Calculated properties

GaAuCu₂ in Pmmn, #59 was studied in DFT (r2SCAN), where its plasma energy equals 7.68 eV, its Fermi velocity v_F (rms) equals 10.2 ×10⁵ m/s, its ρ_0λ product equals 8.93 ×10⁻¹⁶ Ω m², its minimum plasma frequency equals 6.94 eV, its max. plasma freq. equals 8.51 eV and its product of bulk resistivity and mean free path (ρ_0λ) along the optimal axis equals 7.63 ×10⁻¹⁶ Ω m². Cu5Zn in C2/m was studied in DFT (r2SCAN), where its plasma energy equals 8.46 eV, its Fermi velocity v_F (rms) equals 10.8 ×10⁵ m/s, its ρ_0λ product equals 7.63 ×10⁻¹⁶ Ω m², its minimum plasma frequency equals 8.27 eV, its max. plasma freq. equals 8.58 eV and its product of bulk resistivity and mean free path (ρ_0λ) along the optimal axis equals 7.47 ×10⁻¹⁶ Ω m². Ta₂Se₃ in C2/m, #12 was studied in r²SCAN+rVV10, where its plasma energy equals 1.04 eV, its Fermi velocity v_F (rms) equals 2.38 ×10⁵ m/s, its ρ_0λ product equals 121 ×10⁻¹⁶ Ω m², its minimum plasma frequency equals 0.87 eV, its max. plasma freq. equals 1.17 eV and its product of bulk resistivity and mean free path (ρ_0λ) along the optimal axis equals 106 ×10⁻¹⁶ Ω m². Within DFT (r2SCAN), InZn₂Ni₈ in C2/m, #12 is found to have a plasma energy of 4.30 eV, a Fermi velocity v_F (rms) of 3.34 ×10⁵ m/s, a ρ_0λ product of 11.4 ×10⁻¹⁶ Ω m², a minimum plasma frequency of 4.19 eV, a max. plasma freq. of 4.37 eV and a product of bulk resistivity and mean free path (ρ_0λ) along the optimal axis of 10.4 ×10⁻¹⁶ Ω m². Within DFT (r2SCAN), CuPt₂Hf in I4/mmm, #139 is found to have a plasma energy of 5.04 eV, a Fermi velocity v_F (rms) of 6.55 ×10⁵ m/s, a ρ_0λ product of 13.5 ×10⁻¹⁶ Ω m², a minimum plasma frequency of 4.18 eV, a max. plasma freq. of 6.43 eV and a product of bulk resistivity and mean free path (ρ_0λ) along the optimal axis of 8.29 ×10⁻¹⁶ Ω m². Nb2Si in Pnma was studied in DFT (r2SCAN), where its plasma energy equals 3.36 eV, its Fermi velocity v_F (rms) equals 4.54 ×10⁵ m/s, its ρ_0λ product equals 20.7 ×10⁻¹⁶ Ω m², its minimum plasma frequency equals 2.90 eV, its max. plasma freq. equals 3.59 eV and its product of bulk resistivity and mean free path (ρ_0λ) along the optimal axis equals 18.4 ×10⁻¹⁶ Ω m². UHg₂Cl₅ in I4/mmm, #139 was studied in r²SCAN+rVV10, where its plasma energy equals 2.83 eV, its Fermi velocity v_F (rms) equals 7.57 ×10⁵ m/s, its ρ_0λ product equals 58.6 ×10⁻¹⁶ Ω m², its minimum plasma frequency equals 0.17 eV, its max. plasma freq. equals 4.90 eV and its product of bulk resistivity and mean free path (ρ_0λ) along the optimal axis equals 19.7 ×10⁻¹⁶ Ω m². Ag₈Pd in I4/mmm, #139 was studied in DFT (r2SCAN), where its plasma energy equals 7.05 eV, its Fermi velocity v_F (rms) equals 11.5 ×10⁵ m/s, its ρ_0λ product equals 12.1 ×10⁻¹⁶ Ω m², its minimum plasma frequency equals 6.50 eV, its max. plasma freq. equals 7.31 eV and its product of bulk resistivity and mean free path (ρ_0λ) along the optimal axis equals 11.3 ×10⁻¹⁶ Ω m². Ba4AuBi2As2 in C2/m was studied in r²SCAN+rVV10, where its plasma energy equals 1.73 eV, its Fermi velocity v_F (rms) equals 6.75 ×10⁵ m/s, its ρ_0λ product equals 112 ×10⁻¹⁶ Ω m², its minimum plasma frequency equals 0.22 eV, its max. plasma freq. equals 2.95 eV and its product of bulk resistivity and mean free path (ρ_0λ) along the optimal axis equals 38.7 ×10⁻¹⁶ Ω m². Al₅Ag₃Ca₂ in P4̄m2, #115 was studied in DFT (r2SCAN), where its plasma energy equals 5.10 eV, its Fermi velocity v_F (rms) equals 6.99 ×10⁵ m/s, its ρ_0λ product equals 14.6 ×10⁻¹⁶ Ω m², its minimum plasma frequency equals 3.92 eV, its max. plasma freq. equals 5.60 eV and its product of bulk resistivity and mean free path (ρ_0λ) along the optimal axis equals 12.8 ×10⁻¹⁶ Ω m². Within DFT (r2SCAN), Ag₅PSe₆ in C2/m, #12 is found to have a plasma energy of 2.69 eV, a Fermi velocity v_F (rms) of 3.68 ×10⁵ m/s, a ρ_0λ product of 26.5 ×10⁻¹⁶ Ω m², a minimum plasma frequency of 2.36 eV, a max. plasma freq. of 3.01 eV and a product of bulk resistivity and mean free path (ρ_0λ) along the optimal axis of 21.5 ×10⁻¹⁶ Ω m². Within DFT (r2SCAN), MoIrP in Pnma is found to have a plasma energy of 1.28 eV, a Fermi velocity v_F (rms) of 2.09 ×10⁵ m/s, a ρ_0λ product of 71.8 ×10⁻¹⁶ Ω m², a minimum plasma frequency of 1.05 eV, a max. plasma freq. of 1.57 eV and a product of bulk resistivity and mean free path (ρ_0λ) along the optimal axis of 50.0 ×10⁻¹⁶ Ω m². Eu3Ga4Ge6 in C2/m was studied in DFT (r2SCAN), where its plasma energy equals 1.37 eV, its Fermi velocity v_F (rms) equals 2.79 ×10⁵ m/s, its ρ_0λ product equals 84.5 ×10⁻¹⁶ Ω m², its minimum plasma frequency equals 0.71 eV, its max. plasma freq. equals 1.91 eV and its product of bulk resistivity and mean free path (ρ_0λ) along the optimal axis equals 46.2 ×10⁻¹⁶ Ω m². Ti2MnCo3 in Cmmm was studied in DFT (r2SCAN), where its plasma energy equals 3.66 eV, its Fermi velocity v_F (rms) equals 4.64 ×10⁵ m/s, its ρ_0λ product equals 17.7 ×10⁻¹⁶ Ω m², its minimum plasma frequency equals 3.28 eV, its max. plasma freq. equals 4.24 eV and its product of bulk resistivity and mean free path (ρ_0λ) along the optimal axis equals 13.3 ×10⁻¹⁶ Ω m². Within r²SCAN+U, CaLaBiFeO6 in Pc is found to have a plasma energy of 0.80 eV, a Fermi velocity v_F (rms) of 2.30 ×10⁵ m/s, a ρ_0λ product of 181 ×10⁻¹⁶ Ω m², a minimum plasma frequency of 0.75 eV, a max. plasma freq. of 0.83 eV and a product of bulk resistivity and mean free path (ρ_0λ) along the optimal axis of 166 ×10⁻¹⁶ Ω m². NbAuB in Cmcm was studied in DFT (r2SCAN), where its plasma energy equals 4.86 eV, its Fermi velocity v_F (rms) equals 6.12 ×10⁵ m/s, its ρ_0λ product equals 14.1 ×10⁻¹⁶ Ω m², its minimum plasma frequency equals 3.50 eV, its max. plasma freq. equals 5.82 eV and its product of bulk resistivity and mean free path (ρ_0λ) along the optimal axis equals 10.4 ×10⁻¹⁶ Ω m².